When PbSn2ZnS4 (Cm) is calculated with HSEsol, the computed lowest direct bandgap is 1.502 eV, the reciprocal of the direction-averaged inverse hole effective mass is 0.430 m_e, the G_VRH is 18.10 GPa, the Hill Young's modulus EH is 46.05 GPa, the Poisson's ratio from the Hill-averaged bulk and shear moduli is 0.272 and the polycrystalline longitudinal elastic wave velocity vl is 3.257 km/s.

We ran DFT (r2SCAN) on HfZr3Mo6Cr2 (R3m) and found that its formation enthalpy is -0.06 eV per atom.

We ran DFT-PBEsol on Rb2CsKAg4S4 (C2/m) (remark: without LO-TO splitting) and found that its highest phonon wavenumber at q = 0 (without LO–TO splitting) is 281 1/cm.

We ran PBEsol+D3(BJ) on Al3P2As (Imm2) and found that its computed band gap is 1.36 eV.

We ran r2SCAN+D4 on RbMgCl3 (Pm-3m) (-1% biaxial strain in the (110) plane) and found that its computed band gap is 5.28 eV.

When HfSiO4 (I41/amd) is calculated with DFT (r2SCAN), the single-crystal elastic constant C44 is 119.5 GPa, the Poisson's ratio from the Hill-averaged bulk and shear moduli is 0.292, the polycrystalline longitudinal elastic wave velocity vl is 7.560 km/s, the transverse sound velocity vt of the polycrystalline aggregate is 4.099 km/s and the elastic Debye temperature θD is 618.2 K.

We ran evGW0@r2SCAN on AlB2N3 (P3m1) (+2% biaxial strain in the (11-20) plane, other dimensions held) and found that its computed lowest direct bandgap is 6.020 eV.

Measurements on unstrained SrRuO3 (perovskite, Pnma) find an ordered moment of 1.4 μB (for Ru, neutron diffraction). We ran DFT (LDA) on tetragonal perovskite SrRuO3 (I4/mcm) (+1% biaxial strain in the (110) plane) and found that its density of states within about 0.2 eV of the Fermi energy is 0.680 states/eV per atom, its spin polarization near the Fermi level is -9.95 % and its largest on-site spin moment is 0.939 μ_B.

When AuSnSb (F-43m) is calculated with DFT (r2SCAN) (remark: doubtful), the density of states within about 0.4 eV of the Fermi energy is 0.308 states/eV per atom.

We ran r2SCAN+D3(BJ)-ATM on InGaAl3P5 (Imm2) (remark: doubtful) and found that its electron effective mass m* is 0.34 m_e.

When LaCaNi4In2 (P-6m2) is calculated with GAM (remark: doubtful: it relaxed to a cell whose proportions differ from the given one's by over 8%), the computed band gap is 0.00 eV.

We ran HSEsol+SOC on RbKAuAs (Ama2) (remark: without LO-TO splitting) and found that its highest phonon wavenumber at q = 0 (without LO–TO splitting) is 221 1/cm.